gaseous [Zr(SH)4]2 was studied in PBE0-D3(BJ), where its shortest Zr-S distance (centre to ligand) equals 2.423 Å, its longest Zr-S distance (centre to ligand) equals 2.869 Å, its intrinsic atomic orbital charge on the central Zr equals 1.01 e, its Bader charge on the central Zr equals 2.17 e and its distance between the two central atoms equals 3.524 Å.